First-principles data

compound & case & method & remark & F dissociation energy to interstitial F 5.1 Å into a-InGaZnO$_{4}$, E$_{F}$ at the VBM of a-InGaZnO$_{4}$ [eV] & binding energy of F relative to interstitial F at 5.1 Å into the amorphous InGaZnO$_{4}$, positive for bound, E$_{F}$ at the a-InGaZnO$_{4}$ midgap [eV] \\
\hline
N substituting for O, with F added, near the a-SiO$_{2}$/a-InGaZnO$_{4}$ interface & 3.0 Å into the amorphous InGaZnO4 from interface 1 & DFT-HSE06 & one site in one model; includes a wider rearrangement of the stack; an unsure charge correction; its depth differs with its charge; not checked against measurements & 0.96 & 1.10 \\